First-principles data

crystal, space group, system, functional, a-axis κph within one 100 nm crystallite [W m-1 K-1], κL ∥ b (within one 100 nm grain) [W m-1 K-1], κL along c in a single 100 nm grain [W m-1 K-1]
21R-SiC, R3m, at 300 K, r²SCAN, 98, 98, 63
matlockite-type SrClF, P4/nmm, at 600 K, r²SCAN, 1.7, 1.7, 0.98